Crystal & System & Theory & Remark & Result \\
\hline
restructured a-Al$_2$O$_3$ with OH groups after adsorption of 3.6 HF molecules per nm² & 1.11 nm² supercell & r²SCAN+rVV10 & a rebuilt layer, which a real surface needn't reach; one patch of a glass that a learned potential made & mean Bader charge per added hydrogen atom bonded to 1 O 0.64 e; d(H-O), mean for added H bonded to 1 O 0.979 angstrom \\
amorphous InGaZnO$_4$ cooled from the melt at 270 K/ps & O atom (bonded to 3 Ga; 3.94 Å from the defect) at interstitial H (charge -1; as a hydroxyl; nearest metals In at 2.6 Å, In at 2.7 Å, Ga at 2.8 Å, In at 2.8 Å and In at 3.0 Å) & r2SCAN meta-GGA & not checked against measurements; a learned potential made the glass; metals trap two of the electrons, and in HSE06 such forms are almost never as stable as charge +1; includes a lasting rearrangement of the glass; without the cell's charged background, about 0.2 eV higher per unit of positive charge; with the core hole its sign may differ & initial-state O 1s core-level binding energy shift relative to the O average in the defect-free film 0.73 eV; initial-state ΔBE(O 1s) vs. the same atom without the defect -0.02 eV \\
gas-phase reaction SiCl3OC(CH3)(CHC(CH3)(O)) → CH3CCC(CH3)O + SiCl3OH & - & ωB97M(2)//PBE0-D3(BJ) & the same calculation in ωB97M-V missed its lab check on main-group barriers & enthalpy of activation at 298 K for a single step 311.1 kJ mol⁻¹ \\
a-Ga$_2$O$_3$ & O atom (bonded to 3 Ga at 1.83 to 2.04 Å), defect-free, melt-quenched sample 3 & HSE06 on r²SCAN geometries & such values missed their lab check; a learned potential made the glass & ¹⁷O C_Q 6.10 MHz \\